Calculated properties

Within r²SCAN+U+rVV10, MnMo2F12 (P-1) is found to have a distance between the nearest molybdenum and fluorine atoms of 1.81 angstrom and a distance between the nearest manganese and fluorine atoms of 2.08 angstrom.

C$_4$N$_5$S$_3$ (P$\bar{1}$, no. 2) was studied in r²SCAN+rVV10, where its elastic tensor component C$_{24}$ equals -3.0 GPa, its elastic tensor component C$_{25}$ equals -4.2 GPa, its elastic tensor component C$_{26}$ equals 16.7 GPa, its elastic tensor component C$_{34}$ equals -3.1 GPa, its elastic tensor component C$_{35}$ equals 8.7 GPa and its elastic tensor component C$_{36}$ equals -4.2 GPa.

Nb$_3$TeI$_4$Cl$_3$ (P3m1, no. 156) was studied in r²SCAN+rVV10, where its elastic tensor component C$_{11}$ equals 83.0 GPa, its elastic tensor component C$_{12}$ equals 21.7 GPa, its elastic tensor component C$_{13}$ equals 4.7 GPa, its elastic tensor component C$_{33}$ equals 28.5 GPa, its elastic tensor component C$_{44}$ equals 5.4 GPa and its elastic tensor component C$_{14}$ equals 0.1 GPa.

Within r2SCAN, Ba$_3$Tm$_2$ReO$_9$ (P$\bar{3}$m1, no. 164) is found to have a magnitude of the Re spin magnetic moment with spin-orbit coupling, excluding 4f moments of 0.35 μB and a net spin magnetisation M$_{spin}$ of the non-4f electrons with SOC of 0.77 μB per formula unit.

Within r²SCAN+U, Pb$_3$Mn$_3$(TeO$_6$)(PO$_4$)$_2$ (P321, no. 150) is found to have an ab-plane effective electron mass of 0.56 m0 and an electron effective mass m$_e$* along the c direction of 0.53 m0.

LiNpO$_2$(AsO$_4$) (P$\bar{1}$, no. 2) was studied in r²SCAN+U, where its average Li Bader charge equals 0.92 e, its average Np Bader charge equals 2.94 e, its average As Bader charge equals 2.86 e and its average O Bader charge equals -1.12 e.

perovskite GdInO$_3$ was studied in r2SCAN, where its max. atomic-sphere spin moment m$_s$ equals 6.85 μB and its energy of the lowest competing magnetic order relative to the lowest altermagnetic order equals -0.3 meV per magnetic atom.

Ca$_3$CmTi$_4$O$_{12}$ (Pm, no. 6) was studied in r²SCAN+U, where its formation energy equals -3.46 eV/atom.

Within r²SCAN+rVV10 shifted to the HSE06 gap, SrPb2(BO3)2 (P-3) is found to have a static refractive index n(0) of 1.85, a high-frequency dielectric constant of 3.42, an index of refraction at 589 nm of 1.90, a double refraction at long wavelengths of 0.068, a double refraction for 589 nm light of 0.077 and a V-number of 25.

Within r²SCAN+SOC, ordered Mg$_{0.75}$Cd$_{0.25}$Se (P$\bar{4}$3m, no. 215) is found to have a r2SCAN E$_g$ w/ SOC of 2.54 eV.

Within r²SCAN+rVV10, Y$_6$Si$_2$PTe$_3$ (C2/m, no. 12) is found to have a compression modulus of 71 GPa.

Sm$_4$HoN$_5$ (I4, no. 79) was studied in r2SCAN, where its ab-plane effective electron mass equals 0.11 m0 and its electron effective mass m$_e$* along the c direction equals 1.1 m0.

TlBe$_2$VF$_8$ (R$\bar{3}$, no. 148) was studied in r²SCAN+U, where its absolute local spin moment on V including SOC equals 1.55 μB and its total spin magnetization with SOC equals 2.00 μB per formula unit.

TiMn$_{12}$ (P$\bar{4}$m2, no. 115) was studied in r2SCAN, where its compression modulus equals 67 GPa.

Ba$_2$Zn$_2$Bi$_3$ (Cmcm, no. 63) was studied in r²SCAN+rVV10, where its formation energy equals -0.63 eV/atom.

TiTe$_5$ (Cmcm, no. 63) was studied in HSE06, where its theoretical SOC-corrected band gap equals 0.00 eV.